Relaxed structures from a DFT study of Ni substituting for Ru at the coincidence interface of RuAl(110) with N-terminated TiN(111)

They can include metastable forms and reference structures, such as a clean host or a free molecule. Learned potentials proposed many of the starting structures, and made any amorphous part.

A periodic cell (Al78N84NiRu77Ti63), relaxed in r2SCAN with the first 68 atoms held:
303
Lattice="-2.9827 8.4365 0 -17.8964 -4.2182 0 0.0428 -0.6317 20.9972" pbc="T T T"
Ti -6.276 -0.769 17.341
Ti -1.321 0.802 17.264
Ti -15.205 1.019 17.34
Ti -4.257 1.421 17.283
Ti -18.213 1.636 17.342
Ti -11.225 5.445 17.327
Ti -3.301 6.458 17.33
Ti -16.229 -4.036 17.393
Ti -11.24 -2.417 17.398
Ti -17.233 -1.185 17.447
Ti -9.238 -0.168 17.371
Ti -12.188 0.432 17.402
Ti -7.21 2.055 17.411
Ti -16.2 3.789 17.416
Ti -5.223 4.242 17.444
Ti -8.235 4.855 17.353
Ti -6.272 7.06 17.384
Ti -14.247 -1.791 17.511
Ti -10.185 2.658 17.452
Ti -13.209 3.204 17.458
Ti -2.273 3.633 17.485
N -17.883 -4.485 18.329
N -19.894 1.172 18.316
N -3.921 3.05 18.325
N -17.866 3.3 18.32
N -6.909 3.782 18.322
N -18.877 -1.853 18.401
N -2.942 0.342 18.428
N -14.887 2.618 18.404
N -9.933 4.431 18.433
N -4.916 5.973 18.383
N -15.898 -2.361 18.492
N -10.828 -0.698 18.526
N -16.986 0.495 18.493
N -5.899 0.877 18.505
N -8.864 1.602 18.53
N -11.845 2.06 18.506
N -12.892 4.904 18.521
N -12.853 -2.908 18.565
N -7.933 -1.406 18.616
N -13.88 -0.031 18.613
N -7.905 6.545 18.618
Ru -12.301 -0.96 19.931
Ru -15.267 -0.964 19.99
Ru -9.402 -0.799 20.03
Ru -6.415 -0.804 19.986
Al -1.974 1.276 20.005
Ru -18.279 -0.886 20.083
Ru -3.489 -0.833 20.1
Al -13.861 1.266 20.127
Ru -9.4 3.31 20.069
Ru -12.399 3.364 20.076
Al -10.833 5.459 20.068
Al -16.813 -3.007 20.161
Al -10.811 -3.02 20.215
Al -19.839 1.221 20.199
Al -16.813 1.253 20.227
Al -10.934 1.277 20.153
Al -7.927 1.266 20.227
Al -4.974 1.277 20.187
Ru -18.278 3.332 20.22
Ru -3.528 3.348 20.229
Ru -15.349 3.351 20.187
Ru -6.46 3.392 20.171
Al -7.901 5.463 20.235
Al -4.966 5.511 20.235
Ru -3.383 7.598 20.181
Al -13.825 -3.034 20.267
Ru -18.41 -2.358 1.168
Ru -15.41 -2.361 1.22
Ru -12.381 -2.337 1.23
Al -16.873 -0.256 1.248
Al -13.908 -0.261 1.247
Ru -15.363 1.832 1.183
Ru -12.412 1.833 1.16
Ru -9.447 1.832 1.209
Ru -18.371 1.863 1.208
Ru -6.459 1.862 1.22
Ru -3.455 1.892 1.181
Al -13.863 3.97 1.248
Al -10.918 3.964 1.209
Ru -12.384 6.11 1.185
Ru -9.461 6.094 1.155
Ru -6.479 6.091 1.247
Ru -3.478 6.08 1.212
Al -10.928 -0.246 1.266
Al -7.913 -0.242 1.28
Al -4.965 -0.232 1.273
Al -2.027 -0.241 1.26
Al -19.899 3.968 1.308
Al -16.862 3.97 1.32
Al -7.978 3.97 1.277
Al -4.988 3.983 1.348
Al -1.933 3.983 1.268
Al -16.912 -2.359 3.329
Al -13.896 -2.362 3.344
Al -10.894 -2.362 3.34
Ru -15.398 -0.252 3.343
Ru -12.411 -0.252 3.347
Al -19.87 1.868 3.342
Al -16.88 1.863 3.329
Al -13.894 1.856 3.325
Al -10.931 1.853 3.332
Al -7.936 1.858 3.344
Al -4.943 1.868 3.338
Al -1.988 1.865 3.33
Ru -12.4 3.962 3.326
Ru -9.446 3.964 3.334
Al -10.914 6.077 3.329
Al -7.968 6.076 3.334
Al -4.961 6.079 3.347
Ru -9.424 -0.253 3.361
Ru -18.377 -0.248 3.354
Ru -6.444 -0.247 3.355
Ru -3.476 -0.242 3.358
Ru -18.378 3.975 3.371
Ru -15.373 3.967 3.356
Ru -6.465 3.966 3.379
Ru -3.455 3.97 3.372
Ru -3.487 8.195 3.358
Ru -15.396 -2.363 5.436
Ru -12.389 -2.367 5.447
Ru -9.416 -2.371 5.446
Ru -15.396 1.86 5.449
Ru -12.417 1.856 5.442
Ru -9.416 1.859 5.44
Ru -6.457 6.079 5.444
Ru -18.402 -2.355 5.451
Al -16.895 -0.251 5.475
Al -13.902 -0.257 5.465
Al -10.916 -0.252 5.46
Al -7.911 -0.251 5.471
Al -4.966 -0.252 5.476
Al -2.002 -0.246 5.466
Ru -18.376 1.864 5.462
Ru -6.43 1.862 5.465
Ru -3.477 1.867 5.481
Al -19.879 3.973 5.462
Al -16.861 3.971 5.476
Al -13.885 3.962 5.481
Al -10.933 3.956 5.468
Al -7.947 3.966 5.464
Al -4.949 3.975 5.479
Al -1.981 3.975 5.483
Ru -9.435 6.07 5.452
Ru -3.468 6.081 5.459
Al -16.916 -2.358 7.487
Al -13.872 -2.353 7.497
Al -10.864 -2.373 7.546
Al -10.865 1.838 7.487
Al -13.941 1.85 7.534
Al -7.902 1.85 7.514
Al -10.908 6.054 7.536
Al -7.973 6.065 7.526
Al -4.955 6.072 7.539
Ru -9.396 -0.268 7.572
Ru -6.42 -0.266 7.647
Ru -3.499 -0.283 7.617
Ru -0.518 -0.272 7.574
Ru -18.413 -0.22 7.622
Ru -15.405 -0.249 7.595
Ru -12.391 -0.248 7.595
Al -19.867 1.873 7.558
Al -16.903 1.869 7.553
Al -4.964 1.864 7.59
Al -2.017 1.859 7.557
Ru -12.407 3.932 7.636
Ru -9.42 3.948 7.606
Ru -18.365 3.975 7.585
Ru -15.364 3.972 7.636
Ru -6.439 3.99 7.599
Ru -3.468 3.999 7.644
Al -19.909 4.014 9.531
Ru -18.39 -2.374 9.615
Ru -12.448 -2.393 9.62
Ru -15.456 -2.348 9.58
Al -16.921 -0.271 9.571
Al -10.857 -0.298 9.562
Al -7.944 -0.257 9.56
Al -13.895 -0.244 9.597
Al -2.051 -0.216 9.585
Ru -12.304 1.845 9.576
Ni -9.327 1.78 9.562
Al -10.828 3.877 9.64
Al -7.929 3.922 9.576
Al -4.91 3.917 9.643
Al -16.918 3.995 9.639
Ru -9.36 -2.41 9.703
Al -5.008 -0.261 9.73
Ru -3.45 1.834 9.715
Ru -15.451 1.873 9.703
Ru -6.456 1.88 9.719
Al -1.977 3.931 9.675
Ru -18.457 1.946 9.811
Al -13.857 3.923 9.789
Ru -9.429 6.001 9.814
Ru -6.443 5.989 9.767
Ru -3.545 6.158 9.865
N -7.939 -1.336 11.17
N -0.009 -0.319 11.229
N -1.963 5.237 11.182
N -7.912 6.619 11.177
N -2.957 0.3 11.277
N -16.758 0.487 11.306
N -4.005 3.143 11.29
N -17.84 3.349 11.306
N -6.99 3.602 11.257
N -9.933 4.343 11.308
N -5.017 5.905 11.27
N -18.853 -1.627 11.394
N -10.929 -0.757 11.403
N -5.917 0.779 11.367
N -8.972 1.451 11.397
N -14.857 2.832 11.394
N -12.901 4.859 11.37
N -12.873 -2.966 11.47
N -15.875 -2.314 11.478
N -13.845 -0.178 11.48
N -11.907 2.15 11.472
Ti -13.564 1.572 12.323
Ti -2.638 2.003 12.332
Ti -16.505 2.171 12.343
Ti -5.669 2.553 12.348
Ti -19.493 2.779 12.287
Ti -14.527 -3.414 12.405
Ti -17.539 -2.8 12.385
Ti -9.574 -1.857 12.416
Ti -7.634 0.371 12.393
Ti -10.607 0.962 12.359
Ti -8.65 3.141 12.376
Ti -3.657 4.775 12.394
Ti -6.606 5.382 12.428
Ti -4.604 7.624 12.401
Ti -12.539 -1.252 12.467
Ti -15.523 -0.649 12.455
Ti -4.623 -0.235 12.47
Ti -18.535 -0.032 12.458
Ti -11.58 3.781 12.511
Ti -14.518 4.403 12.527
Ti -9.576 5.988 12.463
N -1.317 0.845 13.639
N -18.193 1.663 13.63
N -2.298 3.66 13.646
N -5.283 4.232 13.635
N -8.257 4.837 13.646
N -3.289 6.456 13.606
N -6.281 7.039 13.642
N -16.224 -4.015 13.67
N -11.217 -2.376 13.745
N -14.21 -1.805 13.743
N -17.198 -1.176 13.693
N -6.287 -0.783 13.678
N -9.251 -0.179 13.699
N -12.222 0.43 13.737
N -15.201 1.047 13.697
N -4.289 1.446 13.655
N -7.272 2.024 13.668
N -10.234 2.629 13.714
N -13.21 3.229 13.744
N -16.202 3.837 13.734
N -11.23 5.468 13.691
Ti -17.867 -4.545 14.818
Ti -2.971 0.264 14.839
Ti -15.883 -2.304 14.933
Ti -18.881 -1.71 14.869
Ti -7.908 -1.315 14.904
Ti -10.866 -0.72 14.931
Ti -13.871 -0.129 14.936
Ti -16.87 0.495 14.897
Ti -5.952 0.879 14.882
Ti -19.867 1.121 14.859
Ti -8.912 1.502 14.919
Ti -11.9 2.098 14.943
Ti -14.862 2.701 14.929
Ti -3.945 3.113 14.856
Ti -17.858 3.294 14.863
Ti -6.932 3.713 14.869
Ti -9.899 4.336 14.909
Ti -4.984 5.929 14.865
Ti -7.941 6.533 14.888
Ti -12.891 -2.903 14.977
Ti -12.875 4.947 14.952
N -1.644 -0.851 16.046
N -14.533 -3.433 16.127
N -17.537 -2.849 16.061
N -4.619 -0.255 16.102
N -18.538 -0.058 16.099
N -7.592 0.374 16.143
N -13.548 1.548 16.149
N -2.633 1.979 16.052
N -16.541 2.165 16.105
N -5.609 2.581 16.078
N -19.53 2.794 16.052
N -8.583 3.187 16.114
N -11.557 3.765 16.14
N -3.623 4.779 16.057
N -6.597 5.398 16.079
N -9.567 6.006 16.11
N -9.567 -1.827 16.154
N -12.555 -1.249 16.189
N -15.547 -0.675 16.166
N -10.563 0.977 16.159
N -14.529 4.363 16.156

A periodic cell (Al78N84NiRu77Ti63), relaxed in r2SCAN with the first 68 atoms held:
303
Lattice="-2.9827 8.4365 0 -17.8964 -4.2182 0 0.0428 -0.6317 20.9972" pbc="T T T"
Ti -6.276 -0.769 17.341
Ti -1.321 0.802 17.264
Ti -15.205 1.019 17.34
Ti -4.257 1.421 17.283
Ti -18.213 1.636 17.342
Ti -11.225 5.445 17.327
Ti -3.301 6.458 17.33
Ti -16.229 -4.036 17.393
Ti -11.24 -2.417 17.398
Ti -17.233 -1.185 17.447
Ti -9.238 -0.168 17.371
Ti -12.188 0.432 17.402
Ti -7.21 2.055 17.411
Ti -16.2 3.789 17.416
Ti -5.223 4.242 17.444
Ti -8.235 4.855 17.353
Ti -6.272 7.06 17.384
Ti -14.247 -1.791 17.511
Ti -10.185 2.658 17.452
Ti -13.209 3.204 17.458
Ti -2.273 3.633 17.485
N -17.883 -4.485 18.329
N -19.894 1.172 18.316
N -3.921 3.05 18.325
N -17.866 3.3 18.32
N -6.909 3.782 18.322
N -18.877 -1.853 18.401
N -2.942 0.342 18.428
N -14.887 2.618 18.404
N -9.933 4.431 18.433
N -4.916 5.973 18.383
N -15.898 -2.361 18.492
N -10.828 -0.698 18.526
N -16.986 0.495 18.493
N -5.899 0.877 18.505
N -8.864 1.602 18.53
N -11.845 2.06 18.506
N -12.892 4.904 18.521
N -12.853 -2.908 18.565
N -7.933 -1.406 18.616
N -13.88 -0.031 18.613
N -7.905 6.545 18.618
Ru -12.301 -0.96 19.931
Ru -15.267 -0.964 19.99
Ru -9.402 -0.799 20.03
Ru -6.415 -0.804 19.986
Al -1.974 1.276 20.005
Ru -18.279 -0.886 20.083
Ru -3.489 -0.833 20.1
Al -13.861 1.266 20.127
Ru -9.4 3.31 20.069
Ru -12.399 3.364 20.076
Al -10.833 5.459 20.068
Al -16.813 -3.007 20.161
Al -10.811 -3.02 20.215
Al -19.839 1.221 20.199
Al -16.813 1.253 20.227
Al -10.934 1.277 20.153
Al -7.927 1.266 20.227
Al -4.974 1.277 20.187
Ru -18.278 3.332 20.22
Ru -3.528 3.348 20.229
Ru -15.349 3.351 20.187
Ru -6.46 3.392 20.171
Al -7.901 5.463 20.235
Al -4.966 5.511 20.235
Ru -3.383 7.598 20.181
Al -13.825 -3.034 20.267
Ru -18.412 -2.358 1.167
Ru -15.411 -2.36 1.22
Ru -12.383 -2.337 1.23
Al -16.874 -0.255 1.248
Al -13.909 -0.261 1.249
Ru -15.365 1.833 1.182
Ru -12.413 1.833 1.159
Ru -9.449 1.832 1.21
Ru -18.372 1.864 1.208
Ru -6.461 1.863 1.22
Ru -3.458 1.892 1.182
Al -13.866 3.97 1.249
Al -10.921 3.964 1.209
Ru -12.386 6.11 1.187
Ru -9.463 6.095 1.156
Ru -6.48 6.092 1.248
Ru -3.479 6.081 1.212
Al -10.932 -0.246 1.267
Al -7.916 -0.241 1.281
Al -4.969 -0.232 1.274
Al -2.027 -0.241 1.261
Al -19.901 3.969 1.309
Al -16.862 3.971 1.321
Al -7.98 3.971 1.277
Al -4.99 3.984 1.347
Al -1.935 3.983 1.267
Al -16.917 -2.358 3.325
Al -13.897 -2.36 3.344
Al -10.9 -2.362 3.34
Ru -15.402 -0.251 3.346
Ru -12.414 -0.252 3.349
Al -19.872 1.868 3.342
Al -16.882 1.863 3.331
Al -13.903 1.856 3.322
Al -10.937 1.855 3.332
Al -7.94 1.861 3.345
Al -4.949 1.868 3.341
Al -1.992 1.865 3.329
Ru -12.407 3.962 3.326
Ru -9.453 3.966 3.334
Al -10.923 6.078 3.332
Al -7.972 6.078 3.332
Al -4.963 6.08 3.346
Ru -9.43 -0.251 3.365
Ru -18.381 -0.248 3.354
Ru -6.451 -0.245 3.357
Ru -3.48 -0.241 3.358
Ru -18.381 3.976 3.373
Ru -15.378 3.968 3.358
Ru -6.469 3.968 3.378
Ru -3.458 3.971 3.371
Ru -3.489 8.195 3.36
Ru -18.406 -2.356 5.447
Ru -15.403 -2.364 5.431
Ru -12.433 1.853 5.437
Ru -9.424 1.862 5.431
Ru -9.442 6.075 5.449
Ru -6.462 6.082 5.443
Ru -12.394 -2.37 5.458
Ru -9.434 -2.367 5.455
Al -13.911 -0.261 5.467
Al -10.927 -0.251 5.468
Al -16.898 -0.25 5.478
Al -7.925 -0.249 5.479
Al -4.971 -0.247 5.476
Al -2.005 -0.246 5.466
Ru -18.38 1.862 5.461
Ru -15.4 1.856 5.45
Ru -6.44 1.865 5.472
Ru -3.482 1.868 5.482
Al -19.877 3.972 5.469
Al -16.867 3.969 5.482
Al -13.897 3.962 5.481
Al -10.945 3.959 5.468
Al -7.953 3.97 5.462
Al -4.952 3.977 5.475
Al -1.985 3.974 5.481
Ru -3.47 6.083 5.458
Al -16.922 -2.361 7.477
Al -13.884 -2.367 7.487
Al -13.951 1.842 7.544
Al -10.911 1.84 7.46
Al -7.912 1.856 7.527
Al -10.92 6.062 7.525
Al -7.976 6.073 7.524
Al -4.958 6.076 7.537
Al -10.903 -2.375 7.572
Ru -15.41 -0.256 7.602
Ru -12.416 -0.278 7.618
Ru -9.422 -0.269 7.572
Ru -6.428 -0.263 7.647
Ru -3.502 -0.278 7.617
Ru -0.521 -0.273 7.573
Ru -18.417 -0.219 7.619
Al -19.868 1.875 7.556
Al -16.904 1.868 7.555
Al -4.966 1.868 7.596
Al -2.017 1.86 7.555
Ru -12.436 3.94 7.63
Ru -18.36 3.974 7.601
Ru -9.429 3.965 7.585
Ru -6.44 3.998 7.594
Ru -3.471 4 7.643
Ru -15.373 3.972 7.665
Al -19.911 4.01 9.531
Ru -18.379 -2.374 9.61
Ni -12.522 -2.384 9.579
Ru -15.464 -2.347 9.569
Al -16.929 -0.269 9.57
Al -10.907 -0.338 9.591
Al -7.944 -0.258 9.565
Al -13.897 -0.236 9.607
Al -2.049 -0.213 9.582
Ru -9.389 1.806 9.628
Ru -12.318 1.855 9.58
Al -10.868 3.917 9.615
Al -7.92 3.934 9.572
Al -4.908 3.923 9.643
Ru -9.361 -2.408 9.685
Al -5.011 -0.257 9.728
Ru -3.436 1.84 9.722
Ru -15.47 1.871 9.724
Ru -6.442 1.892 9.728
Al -1.976 3.933 9.673
Al -16.895 4.018 9.678
Ru -18.464 1.946 9.81
Al -13.881 3.938 9.8
Ru -9.438 6.01 9.811
Ru -6.441 6.001 9.768
Ru -3.545 6.158 9.864
N -7.934 -1.333 11.185
N -0.004 -0.316 11.23
N -1.962 5.241 11.181
N -7.912 6.615 11.178
N -2.949 0.302 11.276
N -16.752 0.498 11.297
N -3.996 3.146 11.291
N -17.84 3.35 11.304
N -6.979 3.606 11.267
N -9.946 4.335 11.292
N -5.013 5.906 11.27
N -12.861 -2.958 11.371
N -18.849 -1.625 11.389
N -10.899 -0.741 11.441
N -5.908 0.778 11.365
N -14.859 2.843 11.391
N -12.922 4.872 11.355
N -15.865 -2.307 11.47
N -13.846 -0.173 11.479
N -8.931 1.431 11.477
N -11.922 2.164 11.478
Ti -13.569 1.579 12.324
Ti -2.63 2.004 12.338
Ti -5.654 2.55 12.346
Ti -19.487 2.782 12.29
Ti -14.51 -3.408 12.38
Ti -17.537 -2.798 12.38
Ti -9.574 -1.85 12.405
Ti -12.536 -1.273 12.403
Ti -7.608 0.356 12.443
Ti -10.616 0.979 12.364
Ti -16.505 2.168 12.357
Ti -8.632 3.158 12.387
Ti -3.651 4.776 12.396
Ti -6.601 5.375 12.427
Ti -4.599 7.625 12.399
Ti -15.523 -0.649 12.456
Ti -4.617 -0.236 12.468
Ti -18.534 -0.03 12.455
Ti -11.592 3.793 12.514
Ti -14.532 4.405 12.53
Ti -9.568 5.979 12.458
N -1.311 0.847 13.638
N -18.191 1.666 13.629
N -2.294 3.662 13.647
N -5.277 4.232 13.637
N -3.286 6.458 13.607
N -6.275 7.038 13.641
N -16.215 -4.008 13.663
N -11.225 -2.374 13.739
N -14.201 -1.803 13.731
N -17.194 -1.173 13.689
N -6.276 -0.792 13.686
N -9.245 -0.186 13.72
N -12.225 0.426 13.735
N -15.201 1.049 13.695
N -4.284 1.444 13.656
N -7.26 2.026 13.682
N -10.239 2.633 13.717
N -13.214 3.234 13.742
N -16.203 3.846 13.72
N -8.251 4.839 13.652
N -11.23 5.47 13.691
Ti -17.863 -4.542 14.815
Ti -2.967 0.265 14.841
Ti -15.881 -2.304 14.931
Ti -18.875 -1.707 14.866
Ti -7.904 -1.322 14.91
Ti -10.867 -0.72 14.924
Ti -13.867 -0.127 14.93
Ti -16.867 0.498 14.897
Ti -5.947 0.88 14.889
Ti -19.862 1.123 14.857
Ti -8.911 1.5 14.932
Ti -11.903 2.105 14.938
Ti -14.862 2.704 14.927
Ti -3.94 3.113 14.857
Ti -17.856 3.301 14.86
Ti -6.928 3.711 14.87
Ti -9.896 4.33 14.908
Ti -4.979 5.931 14.867
Ti -7.937 6.532 14.889
Ti -12.892 -2.896 14.966
Ti -12.874 4.945 14.952
N -1.641 -0.851 16.046
N -14.532 -3.43 16.124
N -17.534 -2.848 16.06
N -4.614 -0.257 16.103
N -18.536 -0.057 16.099
N -7.591 0.373 16.146
N -13.547 1.547 16.146
N -2.63 1.98 16.052
N -16.54 2.167 16.105
N -5.604 2.582 16.081
N -19.528 2.796 16.051
N -8.581 3.186 16.117
N -11.558 3.767 16.14
N -3.618 4.78 16.056
N -6.593 5.397 16.08
N -9.564 6.003 16.112
N -9.569 -1.827 16.153
N -12.555 -1.247 16.187
N -15.545 -0.675 16.164
N -10.566 0.978 16.158
N -14.53 4.366 16.154

A periodic cell (Al78N84NiRu77Ti63), relaxed in r2SCAN with the first 68 atoms held:
303
Lattice="-2.9827 8.4365 0 -17.8964 -4.2182 0 0.0428 -0.6317 20.9972" pbc="T T T"
Ti -6.276 -0.769 17.341
Ti -1.321 0.802 17.264
Ti -15.205 1.019 17.34
Ti -4.257 1.421 17.283
Ti -18.213 1.636 17.342
Ti -11.225 5.445 17.327
Ti -3.301 6.458 17.33
Ti -16.229 -4.036 17.393
Ti -11.24 -2.417 17.398
Ti -17.233 -1.185 17.447
Ti -9.238 -0.168 17.371
Ti -12.188 0.432 17.402
Ti -7.21 2.055 17.411
Ti -16.2 3.789 17.416
Ti -5.223 4.242 17.444
Ti -8.235 4.855 17.353
Ti -6.272 7.06 17.384
Ti -14.247 -1.791 17.511
Ti -10.185 2.658 17.452
Ti -13.209 3.204 17.458
Ti -2.273 3.633 17.485
N -17.883 -4.485 18.329
N -19.894 1.172 18.316
N -3.921 3.05 18.325
N -17.866 3.3 18.32
N -6.909 3.782 18.322
N -18.877 -1.853 18.401
N -2.942 0.342 18.428
N -14.887 2.618 18.404
N -9.933 4.431 18.433
N -4.916 5.973 18.383
N -15.898 -2.361 18.492
N -10.828 -0.698 18.526
N -16.986 0.495 18.493
N -5.899 0.877 18.505
N -8.864 1.602 18.53
N -11.845 2.06 18.506
N -12.892 4.904 18.521
N -12.853 -2.908 18.565
N -7.933 -1.406 18.616
N -13.88 -0.031 18.613
N -7.905 6.545 18.618
Ru -12.301 -0.96 19.931
Ru -15.267 -0.964 19.99
Ru -9.402 -0.799 20.03
Ru -6.415 -0.804 19.986
Al -1.974 1.276 20.005
Ru -18.279 -0.886 20.083
Ru -3.489 -0.833 20.1
Al -13.861 1.266 20.127
Ru -9.4 3.31 20.069
Ru -12.399 3.364 20.076
Al -10.833 5.459 20.068
Al -16.813 -3.007 20.161
Al -10.811 -3.02 20.215
Al -19.839 1.221 20.199
Al -16.813 1.253 20.227
Al -10.934 1.277 20.153
Al -7.927 1.266 20.227
Al -4.974 1.277 20.187
Ru -18.278 3.332 20.22
Ru -3.528 3.348 20.229
Ru -15.349 3.351 20.187
Ru -6.46 3.392 20.171
Al -7.901 5.463 20.235
Al -4.966 5.511 20.235
Ru -3.383 7.598 20.181
Al -13.825 -3.034 20.267
Ru -18.409 -2.345 1.169
Ru -15.41 -2.348 1.219
Ru -12.381 -2.325 1.228
Al -16.872 -0.243 1.248
Al -13.908 -0.249 1.248
Ru -15.363 1.845 1.182
Ru -12.412 1.844 1.158
Ru -9.445 1.844 1.207
Ru -18.37 1.876 1.208
Ru -6.456 1.875 1.219
Ru -3.453 1.905 1.182
Al -13.864 3.982 1.246
Al -10.917 3.976 1.206
Ru -12.383 6.122 1.184
Ru -9.459 6.106 1.154
Ru -6.476 6.105 1.247
Ru -3.476 6.092 1.213
Al -10.929 -0.234 1.264
Al -7.909 -0.23 1.276
Al -4.961 -0.219 1.271
Al -2.023 -0.229 1.26
Al -19.899 3.982 1.308
Al -16.862 3.985 1.32
Al -7.974 3.982 1.275
Al -4.984 3.997 1.348
Al -1.931 3.996 1.27
Al -16.911 -2.332 3.33
Al -13.895 -2.335 3.342
Al -10.897 -2.336 3.339
Ru -15.4 -0.224 3.343
Ru -12.41 -0.228 3.346
Al -19.867 1.895 3.344
Al -16.88 1.891 3.328
Al -13.9 1.88 3.321
Al -10.924 1.876 3.318
Al -7.928 1.883 3.341
Al -4.94 1.893 3.339
Al -1.982 1.891 3.332
Ru -12.399 3.986 3.319
Ru -9.443 3.989 3.33
Al -10.91 6.1 3.325
Al -7.963 6.1 3.331
Al -4.956 6.103 3.345
Ru -18.374 -0.22 3.359
Ru -9.418 -0.229 3.357
Ru -6.44 -0.222 3.351
Ru -3.471 -0.216 3.357
Ru -0.501 -0.215 3.36
Ru -18.378 4.004 3.373
Ru -15.372 3.993 3.354
Ru -6.46 3.991 3.377
Ru -3.449 3.996 3.375
Ru -15.39 -2.308 5.436
Ru -12.396 -2.322 5.449
Ru -9.415 -2.33 5.441
Ru -12.407 1.898 5.415
Ru -9.409 1.895 5.422
Ru -9.429 6.109 5.447
Ru -6.45 6.116 5.442
Ru -18.395 -2.311 5.454
Al -16.892 -0.203 5.485
Al -13.902 -0.206 5.463
Al -10.912 -0.216 5.455
Al -7.906 -0.214 5.466
Al -4.959 -0.213 5.473
Al -1.995 -0.206 5.466
Ru -18.372 1.909 5.465
Ru -15.404 1.907 5.453
Ru -6.426 1.897 5.47
Ru -3.472 1.906 5.48
Al -19.872 4.021 5.466
Al -16.866 4.018 5.476
Al -13.888 4.003 5.469
Al -10.928 3.999 5.462
Al -7.939 4.003 5.459
Al -4.942 4.013 5.475
Al -1.972 4.018 5.494
Ru -3.463 6.124 5.461
Al -16.888 -2.286 7.481
Al -13.883 -2.293 7.511
Al -10.865 -2.318 7.539
Al -13.902 1.911 7.484
Al -10.882 1.89 7.452
Al -7.895 1.899 7.525
Al -10.91 6.101 7.527
Al -7.959 6.11 7.523
Al -4.943 6.125 7.538
Ru -18.393 -0.157 7.642
Ru -12.392 -0.202 7.587
Ru -9.389 -0.223 7.552
Ru -6.413 -0.228 7.645
Ru -3.49 -0.24 7.614
Ru -0.511 -0.206 7.578
Ru -15.39 -0.146 7.624
Al -19.873 1.931 7.551
Al -16.901 1.939 7.579
Al -4.956 1.907 7.596
Al -2.017 1.914 7.552
Ru -18.36 4.033 7.586
Ru -15.372 4.022 7.641
Ru -12.422 3.986 7.621
Ru -9.411 4.008 7.579
Ru -6.426 4.037 7.593
Ru -3.468 4.046 7.649
Al -19.916 4.092 9.539
Ru -18.386 -2.28 9.598
Ru -15.47 -2.28 9.592
Ru -12.438 -2.346 9.623
Al -10.861 -0.26 9.551
Al -13.887 -0.206 9.597
Al -7.927 -0.221 9.569
Al -2.031 -0.155 9.58
Al -16.876 -0.13 9.611
Ru -9.367 1.847 9.622
Ru -12.299 1.892 9.563
Ni -15.273 1.994 9.569
Al -10.859 3.959 9.598
Al -7.898 3.974 9.574
Ru -9.356 -2.356 9.707
Al -5.001 -0.219 9.728
Ru -6.432 1.928 9.727
Ru -3.437 1.878 9.72
Al -16.923 4.049 9.653
Al -4.905 3.97 9.658
Al -1.986 3.995 9.666
Ru -18.502 2.019 9.774
Al -13.851 3.984 9.791
Ru -9.419 6.036 9.808
Ru -6.433 6.052 9.764
Ru -3.528 6.22 9.879
N -7.937 -1.332 11.174
N -1.953 5.229 11.197
N -7.913 6.605 11.193
N -2.983 8.088 11.247
N -2.955 0.303 11.27
N -14.872 2.771 11.296
N -3.996 3.148 11.297
N -17.812 3.327 11.298
N -6.983 3.597 11.275
N -9.944 4.327 11.286
N -5.013 5.882 11.266
N -18.855 -1.663 11.407
N -10.943 -0.779 11.389
N -16.828 0.43 11.404
N -5.912 0.773 11.357
N -12.905 4.857 11.357
N -12.879 -2.984 11.453
N -15.876 -2.344 11.49
N -13.87 -0.168 11.474
N -8.937 1.415 11.473
N -11.929 2.136 11.471
Ti -10.626 0.953 12.348
Ti -13.579 1.567 12.332
Ti -2.632 1.993 12.346
Ti -16.492 2.141 12.328
Ti -5.658 2.541 12.345
Ti -19.484 2.75 12.274
Ti -14.527 -3.437 12.416
Ti -17.535 -2.827 12.385
Ti -9.578 -1.866 12.416
Ti -15.525 -0.661 12.446
Ti -7.611 0.344 12.446
Ti -8.636 3.143 12.383
Ti -3.654 4.759 12.408
Ti -6.607 5.367 12.419
Ti -4.602 7.61 12.391
Ti -12.547 -1.263 12.458
Ti -4.62 -0.245 12.47
Ti -18.516 -0.067 12.489
Ti -11.591 3.773 12.498
Ti -14.537 4.382 12.508
Ti -9.567 5.971 12.456
N -1.319 0.827 13.646
N -18.195 1.646 13.636
N -5.283 4.225 13.64
N -8.254 4.83 13.65
N -3.286 6.445 13.608
N -6.278 7.029 13.639
N -16.219 -4.031 13.675
N -11.226 -2.392 13.732
N -14.21 -1.817 13.745
N -17.2 -1.201 13.709
N -6.281 -0.799 13.684
N -9.256 -0.197 13.712
N -12.225 0.416 13.735
N -15.203 1.03 13.701
N -4.292 1.437 13.659
N -7.265 2.017 13.68
N -10.242 2.62 13.711
N -13.217 3.219 13.729
N -2.306 3.646 13.66
N -16.197 3.817 13.718
N -11.232 5.456 13.686
Ti -17.861 -4.555 14.816
Ti -2.974 0.254 14.842
Ti -15.884 -2.315 14.939
Ti -18.892 -1.726 14.882
Ti -7.909 -1.329 14.906
Ti -10.868 -0.734 14.921
Ti -13.872 -0.142 14.936
Ti -16.866 0.483 14.904
Ti -5.955 0.873 14.889
Ti -19.868 1.107 14.865
Ti -8.918 1.491 14.926
Ti -11.902 2.089 14.935
Ti -14.864 2.695 14.921
Ti -3.945 3.102 14.863
Ti -17.853 3.278 14.863
Ti -6.932 3.704 14.868
Ti -9.903 4.324 14.904
Ti -12.879 4.931 14.942
Ti -4.986 5.924 14.868
Ti -7.943 6.527 14.888
Ti -12.889 -2.921 14.973
N -1.644 -0.857 16.047
N -14.532 -3.441 16.126
N -17.534 -2.858 16.064
N -4.618 -0.261 16.104
N -18.538 -0.066 16.103
N -7.594 0.367 16.145
N -13.547 1.541 16.146
N -2.635 1.972 16.058
N -16.54 2.159 16.105
N -5.612 2.576 16.083
N -19.529 2.787 16.052
N -8.586 3.182 16.114
N -11.56 3.76 16.137
N -3.624 4.774 16.059
N -6.596 5.393 16.08
N -9.569 5.997 16.11
N -9.57 -1.835 16.15
N -12.554 -1.255 16.186
N -15.544 -0.681 16.169
N -10.567 0.97 16.157
N -14.528 4.356 16.154
